Simulation summary

crystal	symmetry	case	theory	remark	result
Bi2S2Te	C2/m	-	r2SCAN+D3(BJ)	-	average volume per atom 28.9 Å³/atom
CdI2-type SiS2	-	at 3 gigapascals	DD-RSH-CAM	-	calculated lowest direct band-gap energy E_dir 3.005 eV
Cd3STe2	Imm2	-1% biaxial strain in the (001) plane	PET-OMAD-S+D3(BJ) (machine-learned potential)	-	minimum optical phonon frequency ω_min at the Γ point (imaginary modes negative) 27.77 cm⁻¹
W3VSi2C6	P3m1	at 5 GPa	GGA-PBEsol	-	N(E) within ~0.4 eV of EF 0.484 states/eV per atom
antiperovskite La3AlC	-	-	HSEsol	-	minimum optical phonon frequency ω_min at the Γ point (imaginary modes negative) -310.1 cm⁻¹
Be2Zn2TeSe3	Pm	(100) in-plane biaxial strain of -1%	r²SCAN	without LO-TO splitting	highest-frequency Γ mode without LO–TO splitting 504 cm⁻¹
CaYSn2	Amm2	-	GGA-PBEsol	-	calculated band gap Eg 0.00 eV
Tl4O4ClFI2	Fmm2	-	r2SCAN+rVV10	-	N(E) within ~0.4 eV of EF 0.112 states/eV per atom
NbVO5	Pmn2_1	-	vdW-DF3-opt1	-	calculated band gap Eg 1.64 eV
Mg3In	P6_3/mmc	-	GGA-PBEsol	-	N(E) within ~0.2 eV of EF 0.422 states/eV per atom
NaAgF2	P2_1/m	+1% axial strain in the [100] direction	r2SCAN+D3(BJ)	without LO-TO splitting	highest-frequency Γ mode without LO–TO splitting 319 cm⁻¹
HfNi2Si2	I4/mmm	-	GGA-PBEsol	without LO-TO splitting	highest-frequency Γ mode without LO–TO splitting 520 cm⁻¹
CsNa2H3	Immm	-	MACE-MPA-0 (machine-learned potential)	-	compression modulus 21 GPa
NbFeNiGa	I-4m2	-	DFT-LDA	-	net spin moment 0.25 μB per atom
RbScTe2	R-3m	-	r²SCAN	-	lattice constant a 4.332 Å; lattice parameter c 25.33 Å; density 4.666 g/cm³; mean nearest-neighbour (NN) spacing 3.134 Å; shortest Te nearest-neighbour distance 2.971 Å; first-shell Te bond distance (max.) 2.971 Å
SrCdSn	P63mc	-	HSE	without LO-TO splitting	highest-frequency Γ mode without LO–TO splitting 148 cm⁻¹
C2BiO3	C2/m	-	G0W0+BSE	-	Eb (lowest direct exciton) 1.596 eV; refractive index at 589 nm including excitonic effects 2.177
CaMgBiI	R-3m	-	r2SCAN+D3(BJ)	-	minimum optical phonon frequency ω_min at the Γ point (imaginary modes negative) 34.02 cm⁻¹
Ba2SrLa3Ca6	I4mm	(110) in-plane biaxial strain of +3%	HISS	-	average volume per atom 49.5 Å³/atom
CaAg	Cmcm	-	HSE	without LO-TO splitting	highest-frequency Γ mode without LO–TO splitting 166 cm⁻¹
BaMgC2O6	R-3	-	HSE	-	elastic tensor component C13 47.48 GPa; elastic tensor component C33 74.24 GPa; elastic tensor component C44 21.87 GPa; Poisson's ratio (Hill) 0.312; polycrystalline longitudinal elastic wave velocity vl 5.635 km s⁻¹; polycrystalline transverse sound velocity 2.945 km s⁻¹
ordered Sn0.75Ge0.25O2	P-4m2	(110) in-plane biaxial strain of -1%	GGA-PBEsol	-	minimum optical phonon frequency ω_min at the Γ point (imaginary modes negative) 49.42 cm⁻¹; ⟨ε∞⟩ 4.231; long-wavelength index of refraction (isotropic average) 2.057
ordered Mg0.8Zn0.2Se	I-4m2	-	HSE	-	calculated band gap Eg 3.27 eV
TiSnPtS6	R3	(0001) in-plane biaxial strain of +2.4%	rVV10	-	calculated band gap Eg 0.22 eV